## WF6 + AlCl3 → WClF5 + AlCl2F (gas-phase ligand exchange)
PW6B95-D3(BJ)//ωB97X-D3(BJ) results
remark: not checked against measurements
ΔH_rxn at 298 K: 10.9 kJ mol⁻¹

## the gas-phase addition WOF4 + HCl → W(OH)ClF4
PBE0-D3(BJ)//ωB97X-D3(BJ) results
remark: not checked against measurements
ΔH_rxn at 298 K: -7.7 kJ mol⁻¹

## gas-phase reaction Al(C2H5)Cl2 → Al(C2H5)Cl + Cl
ωB97M-V//PBE0-D3(BJ) results
remark: not checked against measurements
enthalpy of reaction at 298 K: 503.1 kJ mol⁻¹

## gas-phase oxygen atom transfer reaction CrO2Cl2 + CO → CrOCl2 + CO2
PBE0-D3(BJ)//ωB97X-D3(BJ) results
remark: the same calculation in ωB97M-V missed its lab check on transition metals' reaction enthalpies
ΔH_rxn at 298 K: -226.8 kJ mol⁻¹

## gas-phase reaction Al(N(CH3)2)2Cp → AlH(N(CH3)2)Cp + CH3NCH2
ωB97M-V//PBE0-D3(BJ) results
remark: not checked against measurements
enthalpy of reaction at 298 K: 148.8 kJ mol⁻¹

## gas-phase reaction PH2(NiPr2) → PH2(NHiPr) + propene
ωB97M-V//PBE0-D3(BJ) results
remark: not checked against measurements
enthalpy of reaction at 298 K: 63.2 kJ mol⁻¹
reaction Gibbs free energy at 298 K and 1 bar: 7 kJ mol⁻¹
reaction Gibbs free energy at 500 K and 1 bar: -33 kJ mol⁻¹
reaction Gibbs free energy at 700 K and 1 bar: -73 kJ mol⁻¹

## gas-phase reaction Si(NCO)4 + NH3 → Si(NCO)3(NH2) + HNCO
CCSD(T)//PBE0-D3(BJ) results
remark: not checked against measurements
enthalpy of reaction at 298 K: 24.1 kJ mol⁻¹

## the gas-phase oxidative addition CoCp(CO) + N2H4 → Co(NH2)2Cp(CO)
ωB97M-V//ωB97X-D3(BJ) results
remark: this method missed its lab check on transition metals' reaction enthalpies
ΔH_rxn at 298 K: -32.0 kJ mol⁻¹
molar Gibbs energy change on reaction at 100 °C and a pressure of 1 bar: 35.0 kJ mol⁻¹
molar Gibbs energy change on reaction at 200 °C and a pressure of 1 bar: 52.5 kJ mol⁻¹
molar Gibbs energy change on reaction at 300 °C and a pressure of 1 bar: 69.6 kJ mol⁻¹
molar Gibbs energy change on reaction at 400 °C and a pressure of 1 bar: 86.4 kJ mol⁻¹

## gas-phase reaction Co(MeCp)(CO)2 + NH3 → Co(NH2)(CO)2 + MeCpH
r2SCAN-D4//PBE0-D3(BJ) results
remark: not checked against measurements; a ground state's spin is unsure
enthalpy of reaction at 298 K: 212.6 kJ mol⁻¹

## gas-phase reaction Si(CH3)3(N(CH3)2) + HOSiH2OSiH2OH → Si(CH3)3(OSiH2OSiH2OH) + HN(CH3)2, second reactant: a molecular model of a pair of neighbouring silanols; surface modeled: silica
PW6B95-D3(BJ)//ωB97X-D3(BJ) results
remark: not checked against measurements
ΔH_rxn at 298 K: -76.9 kJ mol⁻¹

## gas-phase reaction Al(N(CH3)2)2Cp → Al(N(CH3)2)2 + Cp
r2SCAN+rVV10//PBE0-D3(BJ) results
remark: not checked against measurements
enthalpy of reaction at 298 K: 303.9 kJ mol⁻¹

## TiF4 + SiH2Cl2 → TiHF3 + SiHCl2F (gas-phase ligand exchange)
CCSD(T)//ωB97X-D3(BJ) results
remark: not checked against measurements
ΔH_rxn at 298 K: 48.8 kJ mol⁻¹

## the gas-phase reaction TiBr4 + H2O → TiBr3(OH) + HBr
r2SCAN-D4//PBE0-D3(BJ) results
remark: not checked against measurements
enthalpy of reaction at 298 K: 13.4 kJ mol⁻¹

## gas-phase reaction SiCl3(OtBu) → SiCl3(OH) + Me2C=CH2
ωB97M-V//PBE0-D3(BJ) results
remark: not checked against measurements
enthalpy of reaction at 298 K: 67.6 kJ mol⁻¹
reaction Gibbs free energy at 298 K and 1 bar: 12 kJ mol⁻¹
reaction Gibbs free energy at 500 K and 1 bar: -28 kJ mol⁻¹
reaction Gibbs free energy at 700 K and 1 bar: -67 kJ mol⁻¹

## the gas-phase insertion RhCl(CO)2 + SiCl2 → Rh(SiCl3)(CO)2
r2SCAN-D4//ωB97X-D3(BJ) results
remark: the same calculation in ωB97M-V missed its lab check on transition metals' reaction enthalpies
ΔH_rxn at 298 K: -229.8 kJ mol⁻¹

## oxidative addition reaction Rh(acac)(g) + HCl(g) → RhH(acac)Cl(g), acac: acetylacetonate
ωB97M-V//ωB97X-D3(BJ) results
remark: this method missed its lab check on transition metals' reaction enthalpies; a ground state's spin is unsure
ΔH_rxn at 298 K: -144.6 kJ mol⁻¹
molar Gibbs energy change on reaction at 100 °C and a pressure of 1 bar: -87.0 kJ mol⁻¹
molar Gibbs energy change on reaction at 200 °C and a pressure of 1 bar: -71.2 kJ mol⁻¹
molar Gibbs energy change on reaction at 300 °C and a pressure of 1 bar: -55.4 kJ mol⁻¹
molar Gibbs energy change on reaction at 400 °C and a pressure of 1 bar: -39.7 kJ mol⁻¹

## gas-phase reaction Ir(MeCp)(chd) → Ir(cyclo[CH2CHCHCHCHCH])(MeCp) + H, chd: 1,3-cyclohexadiene
ωB97M(2)//PBE0-D3(BJ) results
remark: not checked against measurements
enthalpy of reaction at 298 K: 378.4 kJ mol⁻¹

## gas-phase reaction Co(EtCp)2 + H2O → Co(EtCp)(OH) + EtCpH
r2SCAN-D4//PBE0-D3(BJ) results
remark: not checked against measurements; a ground state's spin is unsure
enthalpy of reaction at 298 K: 136.2 kJ mol⁻¹

## gas-phase reaction Al(Me-amd)Cl2 → Al(CH3NC(CH3)NCH2)Cl2 + H, Me-amd: N,N'-dimethylacetamidinate
ωB97M-V//PBE0-D3(BJ) results
remark: not checked against measurements
enthalpy of reaction at 298 K: 371.4 kJ mol⁻¹

## the gas-phase reaction Al(CH3CH(CH2)CH3)2(dmap) → Al(CH3NCH2CH(CH3)O)(CH3CH(CH2)CH3)2 + CH3, dmap: 1-dimethylamino-2-propoxide
rev-vdW-DF2//PBE0-D3(BJ) results
remark: not checked against measurements
enthalpy of reaction at 298 K: 292.8 kJ mol⁻¹

## Co(acac)2 + AlH3 → CoH(acac) + AlH2(acac) ligand-transfer reaction in the gas phase, acac: acetylacetonate
r2SCAN-D4//ωB97X-D3(BJ) results
remark: not checked against measurements
ΔH_rxn at 298 K: -73.4 kJ mol⁻¹

## gas-phase reaction La(iPr)3 → LaH(iPr)2 + propene
ωB97M-V//PBE0-D3(BJ) results
remark: not checked against measurements
enthalpy of reaction at 298 K: 108.3 kJ mol⁻¹
reaction Gibbs free energy at 298 K and 1 bar: 55 kJ mol⁻¹
reaction Gibbs free energy at 500 K and 1 bar: 16 kJ mol⁻¹
reaction Gibbs free energy at 700 K and 1 bar: -22 kJ mol⁻¹

## gas-phase ligand exchange CoCp(CO)2 + AlH3 → CoH(CO)2 + AlH2Cp
PBE0-D3(BJ)//ωB97X-D3(BJ) results
remark: not checked against measurements
ΔH_rxn at 298 K: 115.2 kJ mol⁻¹

## gas-phase reaction Ta(CH3)3Cl2 → Ta(CH2)(CH3)Cl2 + CH4
r2SCAN+rVV10//PBE0-D3(BJ) results
remark: not checked against measurements
enthalpy of reaction at 298 K: 65.9 kJ mol⁻¹

## gas-phase reaction BH2I → BI + H2
RPBE//PBE0-D3(BJ) results
remark: not checked against measurements
enthalpy of reaction at 298 K: 266.4 kJ mol⁻¹

## gas-phase reaction Ir(EtCp)(chd) → Ir(cyclo[C(CH2)CHCHCHCH])(chd) + CH3, chd: 1,3-cyclohexadiene
r2SCAN+rVV10//PBE0-D3(BJ) results
remark: not checked against measurements
enthalpy of reaction at 298 K: 298.9 kJ mol⁻¹

## gas-phase reaction P(OtBu)3 + NH3 → P(NH2)(OtBu)2 + tBuOH
PBE0-D3(BJ) results
remark: not checked against measurements
enthalpy of reaction at 298 K: 29.4 kJ mol⁻¹
reaction entropy at a temperature of 298 K and a pressure of 1 bar: 40 J/(mol K)

## the gas-phase protolysis BCl3 + H2O2 → BCl2OOH + HCl
CCSD(T)//ωB97X-D3(BJ) results
ΔH_rxn at 298 K: -49.2 kJ mol⁻¹

## gas-phase reaction cyclo[C(CH3)(SiI3)CHCHCHCH] → cyclo[C(CH2)CHCHCHCH] + SiHI3
ωB97M-V//PBE0-D3(BJ) results
remark: not checked against measurements
enthalpy of reaction at 298 K: 142.6 kJ mol⁻¹

## In(CH3)3 + SiH2I2 → In(CH3)2I + SiH2ICH3 (gas-phase ligand exchange)
CCSD(T)//ωB97X-D3(BJ) results
remark: not checked against measurements
ΔH_rxn at 298 K: -113.2 kJ mol⁻¹

## Ta(CH3)3Cl2 + SiH2Cl2 → Ta(CH3)2Cl3 + SiH2ClCH3 (gas-phase ligand exchange)
r2SCAN-D4//ωB97X-D3(BJ) results
remark: not checked against measurements
ΔH_rxn at 298 K: -70.4 kJ mol⁻¹

## reaction RuCl4(g) + SiH3N(CH3)2(g) → Ru(N(CH3)2)Cl3(g) + SiH3Cl(g) (ligand exchange)
ωB97M-V//ωB97X-D3(BJ) results
remark: not checked against measurements; a ground state's spin is unsure
ΔH_rxn at 298 K: -84.8 kJ mol⁻¹
molar Gibbs energy change on reaction at 100 °C and a pressure of 1 bar: -83.6 kJ mol⁻¹
molar Gibbs energy change on reaction at 200 °C and a pressure of 1 bar: -83.4 kJ mol⁻¹
molar Gibbs energy change on reaction at 300 °C and a pressure of 1 bar: -83.3 kJ mol⁻¹
molar Gibbs energy change on reaction at 400 °C and a pressure of 1 bar: -83.2 kJ mol⁻¹